1. Al3P2As [P3m1]: PBEsol (remark: without LO-TO splitting) highest zone-center phonon 434 cm⁻¹